DFT results

When Ga₂InMg₃Ca₃ [P6̄2m] is calculated with r2SCAN meta-GGA, the field gradient Vzz (Ga) is 6.53 ×10²¹ V/m², the field gradient's asymmetry (Ga) is 0.00, the quadrupole coupling size (Ga) is 27.0 MHz and the highest NQR line (Ga) is 13.5 MHz. We ran r2SCAN meta-GGA on Ti₅Si₂Sb [I4/mcm] and found that its electrons per atom (filled shells, Ti 3d) is 3.0, its band centre from the Fermi level (filled shells, Ti 3d) is -1.35 eV, its electrons per atom (filled shells, Si 3p) is 3.1, its band centre from the Fermi level (filled shells, Si 3p) is -3.13 eV, its electrons per atom (filled shells, Sb 5s) is 1.5 and its band centre from the Fermi level (filled shells, Sb 5s) is -10.29 eV. When Ag₂SbTeSe₄ [C2/c] is calculated with r2SCAN meta-GGA, the mean Bader basin volume (Ag) is 19.9 Å³, the mean Bader basin volume (Sb) is 22.7 Å³, the mean Bader basin volume (Te) is 27.0 Å³ and the mean Bader basin volume (Se) is 26.2 Å³. When YPd6Sn4 [P-6m2] is calculated with r2SCAN meta-GGA, the nearest neighbours (Pd–Sn) is 2.60 Å and the nearest neighbours (Y–Sn) is 3.25 Å. We ran r2SCAN+rVV10 on U₂H₂BrCl₃ [P3m1] and found that its distance to the next valence band of its spin is 0.00 eV. We ran r2SCAN+rVV10 on Cs₅PS₄Cl₂ [Amm2] and found that its nearest neighbours (P–S) is 2.05 Å, its nearest neighbours (Cs–S) is 3.35 Å and its nearest neighbours (Cs–Cl) is 3.41 Å. We ran r2SCAN meta-GGA on IrBa₂RbO₄ [I4/mmm] and found that its magnetic moment is 0.00 μB per atom. We ran r2SCAN meta-GGA on Ga₄Pd₃Ni [R3] and found that its mean interband ε2 from 800 to 2500 nm is 32. When BeCe₂S₄ [P2₁/m] is calculated with r2SCAN meta-GGA, the formation energy is -2.02 eV per atom. We ran r2SCAN meta-GGA on GaPd₆Ta [P4/mmm] (remark: metallic, and in good metals electrons carry most of the heat) and found that its bulk over shear modulus is 2.31, its longitudinal sound speed is 5.01 km/s, its transverse sound speed is 2.63 km/s, its mean sound speed is 2.94 km/s, its Debye temperature is 355 K and its minimum lattice thermal conductivity is 0.94 W/(m K). We ran r2SCAN meta-GGA on Ir₃NbTi₄ [Pmmm] and found that its colour CIELAB (L*) is 82, its colour CIELAB (a*) is 0.00, its colour CIELAB (b*) is 7 and its colour CIELAB (C*) is 7. We ran r2SCAN+rVV10 on In₂S (indium(I) sulfide) [R3̄m] and found that its elastic constant (C11) is 51.5 GPa, its elastic constant (C12) is 31.7 GPa, its elastic constant (C13) is 35.8 GPa, its elastic constant (C33) is 70.8 GPa, its elastic constant (C44) is 25.2 GPa and its elastic constant (C14) is 4.6 GPa.